monoclinic Li2TlAlS4 (C2); hybrid DFT (HSE06); calculated band gap 3.18 eV
tetragonal MgAg2SnTe4 (I-42m), point defect In_Mg, 1/5 substitution; hybrid DFT (HSE06); calculated widest gap near the Fermi level 0.592 eV; calculated gap between filled and empty levels 0.000 eV